Computed values

compound  symmetry  system  functional  remark  result
baddeleyite-type hafnia  -  Sr_Hf–Zr_Hf complex, charge -1, spin 1/2, about C1 symmetry, nucleus: Zr with 7 O at 1.94 to 2.29 Å, part of the defect, 3.84 Å from the atom with the most spin  DD-PBE0 on HSE06 geometries  the isotropic part lacks core polarization  ⁹¹Zr anisotropic hyperfine coupling constant b (A∥ = a + 2b) -0.09 MHz
ordered Hf₀.₅Zr₀.₅O₂  Pc  W_Hf–V_O complex, polar orthorhombic phase, Hf and Zr in alternate (001) planes, charge +1, spin 1/2, on the O site with 2 Hf and 2 Zr at a mean 2.19 Å, about C1 symmetry, nucleus: Zr with 6 O at 2.06 to 2.23 Å, 3.41 Å from the atom with the most spin  HSE06 hybrid DFT  hardly checked against measurements for such a metal; the isotropic part is numerically unsure by about 3 MHz; the isotropic part lacks core polarization  ⁹¹Zr principal hyperfine coupling constant of smallest magnitude 12.3 MHz; A(⁹¹Zr) principal value (middle in magnitude) 13.7 MHz; largest-magnitude principal value of the ⁹¹Zr hyperfine tensor 18.7 MHz
cubic indium(III) phosphide  F4̄3m  Cd_In–P_In complex, in its lowest form at each charge  HSE06 hybrid DFT  -  ΔV_rel (q = -1, EF = EV) -12.3 Å³; charge-state -1 relaxation volume, Fermi level pinned to the conduction band edge -26.5 Å³; lower bound over defect orientations of the formation energy change per unit tensile biaxial strain in the (001) plane, charge -1, Fermi level at VBM 45 meV/%; biaxial strain coefficient of the defect formation energy ((001) plane, tensile positive), highest value over all orientations, charge state -1, Fermi energy at the valence-band edge 52 meV/%; dE_f/dε for uniaxial stress ∥ [110] (ε > 0 in tension, q = -1, EF = E_VBM, min. over orientations) -10 meV/%; strain coefficient of the formation energy (tension positive) for uniaxial loading along [110] with free lateral relaxation, most positive over orientations, charge -1, Fermi level at EV 59 meV/%
NiCl2 adsorbed on Ni(111)  -  -  detailed balance with unit sticking on RPBE//rev-vdW-DF2  the same calculation in rev-vdW-DF2 missed its lab check on binding energies  log10 k_des (s⁻¹) at 200 °C -2.2; log10 k_des (s⁻¹) at 300 °C 1.1; log10 k_des (s⁻¹) at 400 °C 3.3
low-cristobalite SiO₂ (101) facet terminated by single silanols at 4.9/nm²  -  N atom (in C7H14HfN3; bonded to 2 H, N and Hf) of the adsorbed product of the step O-Hf(C5H5)(NMe2)2* + N2H4 → O-Hf(C5H5)(NMe2)(NHNH2)* + HNMe2 (earlier: HfCp(NMe2)3 binds at O-H and loses NMe2 as HNMe2), coverage 0.61 per nm²  r2SCAN on r2SCAN+rVV10 geometries  the product may have lower forms  Q_Bader of N (ground state) -0.91 e; final-state Bader charge of N, including the core-hole charge -1.00 e; core-hole-induced increase in the adsorbate's Bader electron count (overestimates CT) 0.12
a single Ta adatom on Pd(100)  -  -  DFT (PBEsol)  the same calculation in r2SCAN+rVV10 missed its lab check on metal adatoms; one such structure, met by chance  adsorption energy vs. the gas-phase atom in the incorporated or restructured geometry -10.813 eV
non-crystalline In–Ga–Zn oxide with [In]:[Ga]:[Zn] = 1:3:2  -  O atom (bonded to 2 Ga and 1 Zn at 1.86 to 1.99 Å), defect-free, quenched sample 6  LAK on r2SCAN geometries  such values missed their lab check; a learned potential made the glass  ¹⁷O C_Q 4.54 MHz
bare Pt(111)  -  ordered monolayer of the phosphonic acid C4H11O3P (R-PO(OH)2 → RPO3H* + ½ H2, R = butyl), 3.75 molecules per nm², 1 per cell  r2SCAN+rVV10 on rev-vdW-DF2 geometries  not checked against measurements  monolayer formation energy per molecule from the uncoated substrate and the vapor (negative values favorable) -1.32 eV; substrate work function before coating 5.85 eV
the reaction CCHCC* → CHCC* + C* on Al/Cu-terminated θ-CuAl2(101)  -  -  RPBE//rev-vdW-DF2  the surface itself rearranges  activation energy (Ea) relative to the adsorbed reactant state 0.99 eV
amorphous TeO2  -  reaction Te-O + HF → Te-F + H-O of one molecule with one Te-O bond, at one 2.13 Å bond picked for a low transition state, with the attacked Te bonded to 4 O, and the leaving O to 2 Te at an angle of 112° to the bond  PBE0-D3(BJ) on r2SCAN+rVV10 geometries  a learned potential made the glass  calculated gamma-point energy gap of the simulation cell before exposure to the molecule 4.68 eV
slab of Ge(111) whose top-layer atoms are each capped with one H  -  etch step (*Ge)Ge(OH)3 + H2O(g) + NH3(g) → *GeH + Ge(OH)4(g) + NH3(g) (H2O breaking the last Ge-Ge back bond, with NH3 as the proton's relay; once the site has reacted with 2 H2O), 1.25 nm² cell  HSE06-D3(BJ)//r2SCAN+rVV10  not checked against measurements; may include the relief of strain in an etched pit  E(separated products) − E(separated reactants) 0.08 eV; energy change on forming the adsorbed products from the separated reactants -0.64 eV; total desorption energy of the two gaseous products 0.71 eV
reaction Mo((CH3)3CN)2* → Mo((CH3)3CN)* + (CH3)3CN* on Mo/N-terminated β-Mo2N(001)  -  -  harmonic transition-state theory on RPBE//rev-vdW-DF2  the program warned about an electronic state  log10 kf(200 °C) in s⁻¹ -5.7; log10 kf(300 °C) in s⁻¹ -2.4; log10 kf(400 °C) in s⁻¹ -0.1; log10 kb (s⁻¹ per site, unit coverages) at 300 °C 8.8